First-principles data

Sc₂In₃Ga₃N₈ (Cm), neutral In vacancy (site 2 of 3), pure-element reservoirs, 32-atom supercell by AM05 (remark: doubtful: it includes the strain energy of another functional's geometry) → defect formation energy 6.1 eV
BeZn₂Te₃ (P3m1), (112̄0)-oriented surface, 6.3 Å thick by DFT (PBEsol) → surface energy γ 0.4 J m⁻²
Y₄HfZr₂O₁₂ (P1̄) by r2SCAN meta-GGA → volume 13 A^3/atom
SrBi₂Al₂O₇ (R32), neutral O vacancy (2-fold site), 48-site supercell by SOGGA → calculated largest energy gap near the Fermi level 1.749 eV, calculated E_LUMO − E_HOMO 1.749 eV
Nb₅Ru₆Pd (Immm), (001)-oriented surface, 19.1 Å thick by HSE06 hybrid DFT (remark: doubtful: it includes the strain energy of another functional's geometry) → surface energy γ 2.8 J m⁻²
Cs₂Y₂S₃Te (P3m1), (112̄0)-oriented surface, 6.2 Å thick by HSE06 hybrid DFT → electron affinity χ 1.7 eV
Mg2Pd5Al (Pbam) by PET-OMat-S (machine-learned potential) → lowest zone-centre optic mode frequency (negative when imaginary) 53.71 1/cm
cesium dibromoiodate(I) (R3̄m), (112̄0)-oriented surface, 6.4 Å thick by vdW-DF3-opt1 → surface energy γ 0.2 J m⁻²
Zr₄NbC₄, slab cut parallel to the (001) plane, thickness: approx. 9 Å, indexing: ordered cell, substitution: Ge for outermost C by vdW-DF3-opt1 → electronic DOS in a window of about ±0.2 eV centered on the Fermi energy 0.663 states/eV per atom
Mg₇Sb (Fm3̄m), Li replacing Mg (next to 12 Mg), 1 in every 28 substituted by SOGGA → substitution energy 0.1 eV
Sc₈BiSb₅ (I4̄), Pb replacing Sb (site 1 of 2), 1 in every 10 substituted by PET-OMat-S (machine-learned potential) → substitution energy 1.1 eV
IrAl₃ (P6₃/mmc), (0001)-oriented surface, 3.9 Å thick by DFT-LDA → surface energy γ 1.8 J m⁻²
CaCu₄Zn₂ (I4/mmm), (101)-oriented surface, 3.9 Å thick by SOGGA (remark: doubtful) → work function Φ 4.3 eV
Al₂PSb (Fdd2) by r2SCAN meta-GGA (remark: doubtful) → electron effective mass m* 0.33 m₀
Mg₂La₃Au₃Sn (Amm2), (010)-oriented surface, 13.1 Å thick by HSE06 hybrid DFT → electronic DOS in a window of about ±0.2 eV centered on the Fermi energy 0.653 states/eV per atom
PdSeS (P3m1), ultrathin sheet, layer count 5 by rev-vdW-DF2 → electronic DOS in a window of about ±0.2 eV centered on the Fermi energy 0.376 states/eV per atom
SrGaAlSe₄ (P4/nbm), (100)-oriented surface, 3.8 Å thick by r²SCAN+D3(BJ)-ATM → surface energy γ 0.4 J m⁻²
Mg8RuRh3Ir2Au2 (Pm) by mBEEF → electronic DOS in a window of about ±0.4 eV centered on the Fermi energy 0.494 states/eV per atom
Pb5Sn2Se2Te5 (Cm), Ge substituting for Sn (next to 3 Se and 3 Te), 1 in 6 by revTPSS (remark: doubtful: it includes the strain energy of another functional's geometry) → substitution energy 0.8 eV
digallium pentatelluride (I4/m), (101)-oriented surface, 5.1 Å thick by DFT (PBEsol) → ionisation energy 5.2 eV
Li₂TlI₃ (P4̄m2), Hg replacing Tl, 1 in every 4 substituted by DFT (PBEsol) → substitution energy 1.5 eV
Hf₆Nb₆Sn₃Si (R3̄) by MACE-MPA-0 (machine-learned potential) → bulk modulus 118 GPa
TiPd₅Sb (P4/mmm), neutral Pd-on-Sb antisite defect, 28-site supercell by MS1 → electronic DOS in a window of about ±0.4 eV centered on the Fermi energy 0.261 states/eV per atom
Ag₂Cu₇ (R3̄), Pt replacing Cu (next to 6 Ag and 6 Cu), 1 in every 28 substituted by r2SCAN meta-GGA → unit-cell parameter a 4.613 Å, cell parameter along the c axis 19.04 Å, average of the 12 shortest interatomic distances from the doping site 2.684 Å, relative change in volume per atom 1.132 %
InSnO₃ (P3̄1m) by HSE06 hybrid DFT → volume 17 A^3/atom
As₄Te₃S₃ (Cm) by rev-vdW-DF2 → formation energy per atom -0.1 eV atom⁻¹
TiV₂Si₆ (C222), (001)-oriented surface, 6.4 Å thick by r²SCAN+D3(BJ)-ATM → electronic DOS in a window of about ±0.2 eV centered on the Fermi energy 0.359 states/eV per atom, spin polarisation near the Fermi level -0.42 %, largest single-site spin moment (m_max) 1.453 Bohr magnetons
Zr₃NbPd₂ (P4/mmm), (110)-oriented surface, 9.5 Å thick by HSE06 hybrid DFT (remark: doubtful: it includes the strain energy of another functional's geometry) → surface energy γ 1.7 J m⁻²
HfZr₃Ni₆ (Cm) by DFT-LDA (remark: doubtful: it includes the strain energy of another functional's geometry) → formation energy per atom -0.4 eV atom⁻¹
carborundum (P4₂/mnm) by HSE12 → electron effective mass m* 0.35 m₀; vs expt.: SiC (α, wurtzite, P63mc): electron mass = 0.6 m_e
lithium selenoindate (R3̄m), (101̄0)-oriented surface, 9.0 Å thick by DFT-LDA (remark: doubtful: it includes the strain energy of another functional's geometry) → surface energy γ 0.9 J m⁻²
YAgSe2 (P-3m1), (11-20) surface, 16.1 Å film by r2SCAN meta-GGA → electron affinity χ 3.6 eV